First-principles data

We ran r²SCAN on Ba$_3$In$_2$P$_4$ (space group C2/c) (temperature: 600, carriers: electrons, doping: 19) and found that its AMSET peak σS² along the most favourable axis divided by σS² along the least favourable axis at equal n-type doping and 600 K is 1.2, its maximum n-type thermoelectric figure of merit at 600 K for an assumed κ$_L$ is 0.51, its deformation potential Ξ of the conduction band is 2.0 eV and its AMSET input high-frequency relative permittivity is 8.5. We ran r²SCAN on zinc-blende magnesium telluride (temperature: 600, carriers: electrons, doping: 19) and found that its AMSET peak σS² along the most favourable axis divided by σS² along the least favourable axis at equal n-type doping and 600 K is 1.0, its maximum n-type thermoelectric figure of merit at 600 K for an assumed κ$_L$ is 0.40, its deformation potential Ξ of the conduction band is 3.4 eV, its AMSET input high-frequency relative permittivity is 5.0, its ε$_{static}$ as supplied to AMSET is 7.3 and its effective POP energy is 36 meV. When Bi$_2$AsS$_2$ (space group C2/m) (temperature: 600, carriers: electrons, doping: 19) is calculated with r²SCAN, the AMSET peak σS² along the most favourable axis divided by σS² along the least favourable axis at equal n-type doping and 600 K is 13.3, the maximum n-type thermoelectric figure of merit at 600 K for an assumed κ$_L$ is 0.42, the deformation potential Ξ of the conduction band is 3.6 eV and the AMSET input high-frequency relative permittivity is 15.1. We ran r²SCAN on Al$_2$SiTe (space group I$\bar{4}$2d) (temperature: 600, carriers: electrons, doping: 19) and found that its AMSET peak σS² along the most favourable axis divided by σS² along the least favourable axis at equal n-type doping and 600 K is 2.1, its maximum n-type thermoelectric figure of merit at 600 K for an assumed κ$_L$ is 0.97, its deformation potential Ξ of the conduction band is 2.3 eV, its AMSET input high-frequency relative permittivity is 9.7, its ε$_{static}$ as supplied to AMSET is 12.0 and its effective POP energy is 37 meV. We ran r²SCAN on Al$_2$Te$_2$Se (space group Cc) (temperature: 600, carriers: electrons, doping: 19) and found that its AMSET peak σS² along the most favourable axis divided by σS² along the least favourable axis at equal n-type doping and 600 K is 3.7, its maximum n-type thermoelectric figure of merit at 600 K for an assumed κ$_L$ is 1.02, its deformation potential Ξ of the conduction band is 1.7 eV and its AMSET input high-frequency relative permittivity is 6.4. When ZnSc2Se4 (space group Fd-3m) (temperature: 600, carriers: electrons, doping: 19) is calculated with r²SCAN, the AMSET peak σS² along the most favourable axis divided by σS² along the least favourable axis at equal n-type doping and 600 K is 1.0, the maximum n-type thermoelectric figure of merit at 600 K for an assumed κ$_L$ is 0.18, the deformation potential Ξ of the conduction band is 1.3 eV and the AMSET input high-frequency relative permittivity is 8.1. We ran r²SCAN on MgBeSi$_2$P$_4$ (space group I$\bar{4}$) (temperature: 600, carriers: electrons, doping: 19) and found that its AMSET peak σS² along the most favourable axis divided by σS² along the least favourable axis at equal n-type doping and 600 K is 1.2, its maximum n-type thermoelectric figure of merit at 600 K for an assumed κ$_L$ is 0.63, its deformation potential Ξ of the conduction band is 3.4 eV, its AMSET input high-frequency relative permittivity is 8.3, its ε$_{static}$ as supplied to AMSET is 10.2 and its effective POP energy is 61 meV. We ran r²SCAN on ScSI (space group Pmmn) (temperature: 600, carriers: electrons, doping: 19) and found that its AMSET peak σS² along the most favourable axis divided by σS² along the least favourable axis at equal n-type doping and 600 K is 96.4, its maximum n-type thermoelectric figure of merit at 600 K for an assumed κ$_L$ is 0.57, its deformation potential Ξ of the conduction band is 1.3 eV and its AMSET input high-frequency relative permittivity is 5.7.